DFT (r2SCAN) predicts that tetragonal SiO<sub>2</sub> [I-4, no. 82] has a hydrostatic piezoelectric charge coefficient of 0.0 pC/N, a largest shear piezoelectric strain constant of 4.5 pC/N and a maximum thickness-shear mode (TSM) coupling k² of 1.1 %.
DFT (r2SCAN) predicts that Ba3La4O9 [R3] has a hydrostatic piezoelectric charge coefficient of 3.5 pC/N, a minimum principal piezoelectric strain coefficient for a field along the polar axis of -2.2 pC/N, a largest shear piezoelectric strain constant of 11.0 pC/N and a maximum thickness-shear mode (TSM) coupling k² of 1.5 %.
DFT (r2SCAN) gives orthorhombic Zn<sub>2</sub>SiO<sub>4</sub> [Pmn2<sub>1</sub>, no. 31] a hydrostatic piezoelectric charge coefficient of 1.2 pC/N, a minimum principal piezoelectric strain coefficient for a field along the polar axis of -5.1 pC/N, a largest shear piezoelectric strain constant of 11.4 pC/N and a maximum thickness-shear mode (TSM) coupling k² of 9.3 %.
DFT (r2SCAN) gives Q-phase NaNbO<sub>3</sub> a hydrostatic piezoelectric charge coefficient of 33.3 pC/N, a minimum principal piezoelectric strain coefficient for a field along the polar axis of -8.1 pC/N, a largest shear piezoelectric strain constant of 155.0 pC/N and a maximum thickness-shear mode (TSM) coupling k² of 64.4 %.
DFT (r2SCAN) gives Zn(OH)2·H2O [P1] a hydrostatic piezoelectric charge coefficient of 11.2 pC/N, a largest shear piezoelectric strain constant of 26.6 pC/N and a maximum thickness-shear mode (TSM) coupling k² of 12.3 %.
DFT (r2SCAN) gives Al2Ti2SnSi2O13 [P312] a hydrostatic piezoelectric charge coefficient of 0.0 pC/N, a largest shear piezoelectric strain constant of 2.2 pC/N and a maximum thickness-shear mode (TSM) coupling k² of 0.1 %.
DFT (r2SCAN) gives rhombohedral NaIO<sub>3</sub> [R3c, no. 161] a hydrostatic piezoelectric charge coefficient of 16.7 pC/N, a minimum principal piezoelectric strain coefficient for a field along the polar axis of -3.8 pC/N, a largest shear piezoelectric strain constant of 24.3 pC/N and a maximum thickness-shear mode (TSM) coupling k² of 13.1 %.
DFT (r2SCAN) gives triclinic CaMg<sub>5</sub>Ta<sub>2</sub>O<sub>2</sub>N<sub>6</sub> [P1, no. 1] a hydrostatic piezoelectric charge coefficient of 10.7 pC/N, a largest shear piezoelectric strain constant of 65.4 pC/N and a maximum thickness-shear mode (TSM) coupling k² of 22.8 %.
DFT (r2SCAN) predicts that monoclinic Li<sub>2</sub>HfWN<sub>4</sub> [Pc, no. 7] has a hydrostatic piezoelectric charge coefficient of 9.7 pC/N, a largest shear piezoelectric strain constant of 28.7 pC/N and a maximum thickness-shear mode (TSM) coupling k² of 18.4 %.
DFT (r2SCAN) gives tetragonal Hf<sub>2</sub>TiGeO<sub>8</sub> [I-4, no. 82] a hydrostatic piezoelectric charge coefficient of 0.0 pC/N, a largest shear piezoelectric strain constant of 32.4 pC/N and a maximum thickness-shear mode (TSM) coupling k² of 16.4 %.
DFT (r2SCAN) gives rhombohedral BaC<sub>6</sub>Te [R3c, no. 161] a hydrostatic piezoelectric charge coefficient of 6.0 pC/N, a minimum principal piezoelectric strain coefficient for a field along the polar axis of -16.3 pC/N, a largest shear piezoelectric strain constant of 48.2 pC/N and a maximum thickness-shear mode (TSM) coupling k² of 13.9 %.
DFT (r2SCAN) predicts that orthorhombic LiYMgWN<sub>4</sub> [Pna2<sub>1</sub>, no. 33] has a hydrostatic piezoelectric charge coefficient of 64.6 pC/N, a minimum principal piezoelectric strain coefficient for a field along the polar axis of -98.2 pC/N, a largest shear piezoelectric strain constant of 233.1 pC/N and a maximum thickness-shear mode (TSM) coupling k² of 68.0 %.
DFT (r2SCAN) predicts that monoclinic NbO(PO<sub>4</sub>) [Cc, no. 9] has a hydrostatic piezoelectric charge coefficient of 9.2 pC/N, a largest shear piezoelectric strain constant of 20.4 pC/N and a maximum thickness-shear mode (TSM) coupling k² of 17.4 %.
DFT (r2SCAN) predicts that Rb3K3BaHfNb6O21 [P1] has a hydrostatic piezoelectric charge coefficient of 24.8 pC/N, a largest shear piezoelectric strain constant of 269.5 pC/N and a maximum thickness-shear mode (TSM) coupling k² of 77.9 %.
DFT (r2SCAN) predicts that triclinic KNa<sub>11</sub>Al<sub>4</sub>F<sub>24</sub> [P1, no. 1] has a hydrostatic piezoelectric charge coefficient of 0.3 pC/N, a largest shear piezoelectric strain constant of 2.7 pC/N and a maximum thickness-shear mode (TSM) coupling k² of 0.3 %.
DFT (r2SCAN) predicts that Sc4Ti3O12 [R3m] has a hydrostatic piezoelectric charge coefficient of 9.4 pC/N, a minimum principal piezoelectric strain coefficient for a field along the polar axis of -5.9 pC/N, a largest shear piezoelectric strain constant of 16.0 pC/N and a maximum thickness-shear mode (TSM) coupling k² of 5.3 %.